Simulation summary

InGaZnO4 quenched into the amorphous state at 270 K ps⁻¹, O atom (bonded to 1 Ga and 2 Zn; to 1 In, 1 Ga and 2 Zn without the defect; 2.60 Å from the defect) at an O vacancy holding one H (charge +1; as H on metal; the missing O was bonded to 1 In, 1 Ga and 2 Zn; nearest metals Ga at 1.9 Å, Zn at 2.4 Å, Zn at 2.5 Å, In at 2.8 Å and Ga at 3.3 Å)
functional: HSE06 on r²SCAN geometries
remark: such values missed their lab check; a learned potential made the glass
¹⁷O QCC (C_Q): 2.75 MHz

gallium zinc oxide (amorphous, 5 Ga per 1 Zn), metal with a share of the trapped electrons at an O vacancy holding one H (charge -1; with two electrons trapped on metals)
functional: r2SCAN
remark: such values missed their lab check; a learned potential made the glass; most sites are probably less stable than at charge +1
absolute ⁷¹Ga C_Q (mean of 12 sites where that metal is Ga): 25.6 MHz
smallest magnitude of the ⁷¹Ga quadrupole coupling constant C_Q over 12 sites where the metal is Ga: 12.6 MHz
largest absolute ⁷¹Ga NQCC (C_Q) across 12 sites where that atom is Ga: 37.1 MHz
1σ spread of the ⁷¹Ga NQCC (C_Q, absolute value) across 12 Ga-occupied sites: 6.9 MHz
size of the quadrupole coupling C_Q of ⁷¹Ga (mean over the 6 sites where it's bonded to 3 O): 30.4 MHz
size of the quadrupole coupling C_Q of ⁷¹Ga (mean over the 4 sites where it's bonded to 3 O and 1 H): 24.0 MHz

single Rh atom on free-standing ML 1H-TaS2 with one empty S column
functional: r²SCAN+rVV10 on rev-vdW-DF2 geometries
remark: not checked against measurements; leaving the opening costs more; noisy, as this method makes the sheet falsely magnetic
activation energy for penetration of the sheet from the site where it lands: 1.68 eV

gallium zinc oxide (amorphous, 1 Ga per 5 Zn), O atom (bonded to 4 Zn; 3.39 Å from the defect) at interstitial H (charge -1; as a hydroxyl; nearest metals Zn at 2.4 Å, Zn at 2.4 Å, Zn at 2.6 Å, Zn at 2.6 Å and Zn at 2.7 Å)
functional: HSE06 on r²SCAN geometries
remark: such values missed their lab check; a learned potential made the glass; metals trap two of the electrons, and in HSE06 such forms are almost never as stable as charge +1; includes a lasting rearrangement of the glass
¹⁷O QCC (C_Q): 4.59 MHz

aqueous conversion of [In(NO3)2(H2O)4]⁺ (octahedral, singlet, ligand bound by 2 O) to [In(NO3)2(H2O)4]⁺ (pentagonal bipyramidal, singlet, ligand bound by 3 O), ligand, in any protonation state: nitrate
functional: r²SCAN-D4/SMD//B3LYP-D4 with no outer waters
remark: not checked against measurements
standard ΔG at 25 °C: -10.9 kJ mol⁻¹

CH2CHCHCH* + O* -> CH2CHCHC* + OH* on Ru (10-11)
functional: harmonic transition-state theory on optB88-vdW//rev-vdW-DF2
remark: the same calculation in rev-vdW-DF2 missed its lab check on barriers
log10 of the forward rate constant in s⁻¹ at 200 °C, per site at unit coverages: 2.6
log10 of the forward rate constant in s⁻¹ at 300 °C, per site at unit coverages: 4.5
log10 of the forward rate constant in s⁻¹ at 400 °C, per site at unit coverages: 5.8
300 °C reverse rate constant per site at unit coverages, log10(k/s⁻¹): 4.2

wurtzite AlN with Y on 41.7% of the cation sites, stress-free, one quasi-random Al28Y20N48 cell
functional: LDA
static dielectric constant perpendicular to c at fixed strain: 11.31
c-axis static dielectric constant, strain-clamped: 14.92

SiMe3(NHSiMe3) adsorbed on amorphous SiO2 with 4.1 OH per nm², molecular adsorbate, areal density 0.69 nm⁻²
functional: r²SCAN+rVV10
remark: one small patch, and a learned potential made the glass; the surface is metastable, as it has a lower form
net charge of the adsorbed species by Bader partitioning: 0.10 e
vacuum level shift ΔE_vac due to adsorption: -0.28 eV

2H-tungsten(IV) selenide, aluminum at the tungsten position (AlW), growth conditions chosen to minimise the dopant's formation energy, chemical potentials of -2.48 eV (Al) and -1.83 eV (W) referenced to the elements
functional: r²SCAN+rVV10 with HSE06 band edges
remark: not checked against measurements
defect formation energy of the +1 charge state for EF at the valence band edge: 3.21 eV
defect formation energy of the 0 charge state for EF at the valence band edge: 3.04 eV
defect formation energy of the -1 charge state for EF at the valence band edge: 3.60 eV
defect formation energy of the -2 charge state for EF at the valence band edge: 4.63 eV
defect formation energy of the -3 charge state for EF at the valence band edge: 6.11 eV
formation energy (EF = Eg/2): 2.84 eV

NiSi (Pnma), free-standing 0.67 nm thick (010) film, 4 atomic layers, with 3.5 O atoms/nm² adsorbed in an ordered layer on the top face
functional: r2SCAN
remark: not checked against measurements
adsorption energy per O atom relative to ½ O2 (negative = bound, no ZPE): -3.73 eV

decomposition of adsorbed Al(CH3)F to adsorbed AlF and adsorbed CH3 on the Mo(111) surface
functional: optB88-vdW//rev-vdW-DF2
remark: this method puts whole depositions too far uphill
surface reaction energy ΔE, each adsorbate in its own cell: 0.02 eV

clean Pt(111), one impact of a neutral 4 eV Xe atom, angle to normal: 45°, impact parameters: 0.92 Å and 1.05 Å (two top-layer Pt atoms), slab temperature: 0 K, depth origin: topmost host atom, positive downward
functional: r²SCAN molecular dynamics
remark: one trajectory, not a mean
increase in potential energy at t = 154.1 fs: 1.95 eV
increase in potential energy at t = 178.1 fs: 1.12 eV
increase in potential energy at t = 214.1 fs: 1.20 eV
increase in potential energy at t = 250.1 fs: 1.05 eV
increase in potential energy at t = 322.1 fs: 0.78 eV
increase in potential energy at t = 358.1 fs: 0.67 eV

Ag at the Cu/TiN coincidence phase boundary with (111) planes facing each other and N-terminated TiN, one impurity atom per 0.66 nm², near-coincidence match of 4:3 surface cells, in-plane rotation 30°, misfit accommodated by straining TiN -2.4% and -2.4%
functional: r2SCAN
remark: not checked against measurements; an idealized interface, with no sites tried inside the TiN
E_seg,min (from a bulk Cu substitutional site, negative if bound): -0.01 eV

gaseous SnCl(OH)2, name: chlorodihydroxotin
functional: ωB97M-V//ωB97X-D3(BJ)
remark: not checked against measurements
IP_vert: 9.29 eV
first adiabatic ionization energy: 8.29 eV
vertical electron affinity: 2.58 eV
AEA: 3.46 eV
vertical detachment energy of the anion: 4.10 eV

hexagonal tantalum disilicide (P6_222), random distribution of tantalum vacancies, 3.2 defects per 100 lattice sites, i.e. 10% of the Ta sublattice
functional: PBEsol
d_min(Ta–Ta): 3.15 Å
d_min(Ta–Si): 2.56 Å
d_min(Si–Si): 2.44 Å

amorphous Ga-Zn oxide (Ga:Zn = 1:1), O atom (bonded to 1 Ga and 2 Zn; 3.48 Å from the defect) at an O vacancy holding one H (charge -1; as H on metal; the missing O was bonded to 2 Ga and 2 Zn; nearest metals Ga at 1.3 Å, Zn at 1.8 Å, Zn at 2.1 Å, Zn at 3.2 Å and Zn at 3.4 Å)
functional: LAK on r²SCAN geometries
remark: such values missed their lab check; a learned potential made the glass; metals trap two of the electrons, and in HSE06 such forms are almost never as stable as charge +1
¹⁷O QCC (C_Q): 4.12 MHz

In-Ga-Zn oxide (amorphous, 1:2:1 metal atomic ratio), O atom (bonded to 1 Ga and 2 Zn; 3.55 Å from the defect) at interstitial H (charge +1; as a hydroxyl; nearest metals Zn at 2.4 Å, In at 2.6 Å, In at 2.6 Å, Ga at 2.9 Å and Ga at 3.0 Å)
functional: HSE06 on r²SCAN geometries
remark: such values missed their lab check; a learned potential made the glass
¹⁷O QCC (C_Q): 5.35 MHz

atomic O adsorbed on Ir(111) precovered with 5.0 O per nm², 1.61 nm² cell
functional: RPBE//rev-vdW-DF2
remark: the same calculation in rev-vdW-DF2 missed its lab check on clean surfaces
formation energy relative to H2O(g) and H2(g): 1.22 eV

sulfur impurity at the CSL Σ9 (114)[1-10] symmetric tilt boundary in fcc copper, 1 solute atom per 1.08 nm²
functional: r2SCAN
remark: this method missed its lab check
E_seg,min (from a bulk Cu substitutional site, negative if bound): -0.51 eV

the first transition state in the aqueous cleavage of the Si-Si bond of Si(OH)3-SiH3 (a cluster model of silicon) by HF2⁻, 6 further explicit waters, etchant at 1 mol/L, associative path; at this point: Si-F forms
functional: B3LYP-D4/C-PCM
Si–Si(leaving group) distance: 2.326 Å
modulus of the imaginary frequency ωi: 102 cm^-1
bond-forming Si–F distance: 2.357 Å
angle of the bond being formed to the leaving-group bond: 71 °

gas-phase dissociative ionization e⁻ + AsEt3 → AsEt2⁺ + C2H5 + 2 e⁻
functional: ωB97M-V//ωB97X-D3(BJ)
remark: not checked against measurements
reaction threshold energy from thermochemistry at 0 K: 9.98 eV

CH2C* dissociation into CH2* and C* on the Ru/Si-terminated (110) surface of CsCl-type RuSi
functional: r²SCAN+rVV10//rev-vdW-DF2
remark: not checked against measurements
surface reaction energy ΔE, each adsorbate in its own cell: 1.18 eV

amorphous In2O3, In atom (bonded to 5 O; 2.69 Å from the defect) at interstitial H (charge +1; as a hydroxyl; nearest metals In at 2.5 Å, In at 2.5 Å, In at 2.7 Å, In at 2.8 Å and In at 2.9 Å)
functional: LAK on r²SCAN geometries
remark: such values missed their lab check, which had only other elements; a learned potential made the glass; the sign means little, as η is near 1
¹¹⁵In NQCC (C_Q): 126 MHz

a-TiO2 (4.1 OH/nm²), reaction C4H9S* + H2O → BuSH + OH* at a full inhibitor layer of butanethiol (bound by BuSH + OH* → C4H9S* + H2O; 2.7 per nm²), at a gas pressure of 10 Pa, in a 1.46 nm² simulation cell
functional: transition-state theory on r²SCAN+rVV10
remark: this method missed its lab check on layers' densities and losses; one patch of a glass that a learned potential made; the loss may only thin the layer
lg(r_net / s⁻¹) per site, competing pathways excluded, T = 150 °C: 4.3
lg(r_net / s⁻¹) per site, competing pathways excluded, T = 250 °C: 3.8
lg(r_net / s⁻¹) per site, competing pathways excluded, T = 350 °C: 3.4
lg(r_net / s⁻¹) per site, competing pathways excluded, T = 450 °C: 3.1

diamond cubic elemental silicon, defect pair of a substitutional gallium impurity and a substitutional tin impurity (GaSi–SnSi), charge 0, spin 1/2, about C3v symmetry, nucleus: Si with 3 Si at 2.34 to 2.36 Å and 1 Ga at 2.36 Å, 3.94 Å from the atom with the most spin, mean of 3 alike
functional: PBEsol on HSE06 geometries
remark: probably depends on the cell's size; the isotropic part lacks core polarization
A_iso(²⁹Si): -0.32 MHz
anisotropic ²⁹Si hyperfine constant b (A∥ = a + 2b): -2.61 MHz

gaseous SiH2Et, name: ethyldihydridosilicon
functional: ωB97X-D3(BJ)
Hirshfeld charge on Si: 0.22 e
q_Hirshfeld of each terminal H on the central Si: -0.07 e
Hirshfeld charge of the ethyl ligand: -0.07 e
Hirshfeld ρs(Si): 0.81
Hirshfeld spin population on each terminal H atom bonded to the central Si: 0.04
Hirshfeld spin pop. on Et: 0.10

Ge (P63/mmc), I3 (T2) stacking fault on (0001)
functional: PBEsol on r²SCAN geometries
remark: not checked against measurements
planar fault energy: -81.2 mJ/m²

monolayer HfSe2 on a polar monolayer of α-In2Se3-type In2S3, 1×1 on 1×1 cells, the polar layer strained to fit, the polar layer's dipole away from HfSe2, which lies on its sixfold side
functional: optB86b-vdW
remark: not checked against measurements; rough, as the gap is nearly or fully closed
energy per unit area required to separate the layers: 21.76 meV Å⁻²
perpendicular distance between facing atomic planes of neighbouring layers: 2.960 Å

gas-phase ligand-exchange reaction ZnCl2 + AlH(CH3)2 → ZnHCl + Al(CH3)2Cl
functional: ωB97X-D3(BJ)
ΔS of reaction at 1 bar and 298 K: 2.5 J/(mol K)
ZPE correction to ΔH_rxn: 1.4 kJ mol⁻¹

COH* → OH* + C* on Co(0001)
functional: rev-vdW-DF2
remark: this method missed its lab check
activation barrier relative to the adsorbed reactant: 1.51 eV

gaseous PCl3
functional: PBE0-D3(BJ)
P-L bond length (L bound through Cl): 2.048 Å
central P atomic charge from intrinsic atomic orbitals: 0.71 e
central-atom P charge from Bader charge analysis: 1.65 e

Cl atom transfer from adsorbed SiClF to the Si-terminated (112) surface of tetragonal MoSi2, leaving SiF*
functional: rev-vdW-DF2
remark: this method missed its lab check
activation barrier relative to the adsorbed reactant: 0.31 eV